Within ωB97M-V/SMD//B3LYP-D4, the aqueous cleavage of the Si-Si bond of Si(OH)3-SiH3 (a cluster model of silicon) by water (4 further explicit waters, in pure water, associative path) (remark: this method missed its lab check) is found to have an electronic energy of the reactant complex relative to the separated reactants of -45.3 kJ/mol, an electronic energy of the first transition state relative to the separated reactants (Si-O forms) of -9.3 kJ/mol, an electronic energy of the intermediate relative to the separated reactants (adduct) of -10.2 kJ/mol, an electronic energy of the second transition state relative to the separated reactants (Si-Si breaks and 2 H transfers) of 37.1 kJ/mol and an electronic energy of the product complex relative to the separated reactants of -148.2 kJ/mol.
Within ωB97M-V/SMD//B3LYP-D4, the aqueous cleavage of the Si-N bond of SiH2(NH2)-NHSiH3 (a cluster model of hydrogen-rich nitride or polysilazane) by HF (3 further explicit waters, etchant at 1 mol/L, associative path) (remark: this method missed its lab check) is found to have an electronic energy of the reactant complex relative to the separated reactants of -49.9 kJ/mol, an electronic energy of the first transition state relative to the separated reactants (Si-F forms) of -45.6 kJ/mol, an electronic energy of the first intermediate relative to the separated reactants (adduct) of -111.7 kJ/mol, an electronic energy of the second transition state relative to the separated reactants (Si-O forms and 2 H transfers) of -40.6 kJ/mol, an electronic energy of the second intermediate relative to the separated reactants (adduct) of -118.0 kJ/mol and an electronic energy of the third transition state relative to the separated reactants (Si-N breaks) of -109.2 kJ/mol.
Within ωB97M-V/SMD//B3LYP-D4, the breaking of the Si-O bond in a cluster model of SiO<sub>2</sub>, Si(OH)F<sub>2</sub>-OSiH<sub>3</sub>, on reaction with H<sub>2</sub>PO<sub>4</sub>⁻ in the aqueous phase (plus 3 explicit H2O, etchant conc. 1 M, proceeding associatively) (remark: this method missed its lab check) is found to have an electronic energy of the reactant complex relative to the separated reactants of -54.2 kJ/mol, an electronic energy of the first transition state relative to the separated reactants (Si-O forms) of -56.6 kJ/mol, an electronic energy of the intermediate relative to the separated reactants (adduct) of -71.4 kJ/mol, an electronic energy of the second transition state relative to the separated reactants (Si-O breaks and H transfer) of -16.3 kJ/mol and an electronic energy of the product complex relative to the separated reactants of -46.7 kJ/mol.
Within ωB97M-V/SMD//B3LYP-D4, the breaking of the Si-O bond in a cluster model of SiO<sub>2</sub>, Si(OH)F<sub>2</sub>-OSiH<sub>3</sub>, on reaction with H<sub>2</sub>F<sub>3</sub>⁻ in the aqueous phase (plus 3 explicit H2O, etchant conc. 1 M, proceeding associatively) (remark: this method missed its lab check) is found to have an electronic energy of the reactant complex relative to the separated reactants of -39.5 kJ/mol, an electronic energy of the first transition state relative to the separated reactants (Si-F forms and 2 H transfers) of -36.9 kJ/mol, an electronic energy of the first intermediate relative to the separated reactants (adduct) of -77.2 kJ/mol, an electronic energy of the second transition state relative to the separated reactants (H transfer) of -60.0 kJ/mol, an electronic energy of the second intermediate relative to the separated reactants (adduct) of -65.8 kJ/mol and an electronic energy of the third transition state relative to the separated reactants (Si-F forms and H transfer) of -53.1 kJ/mol.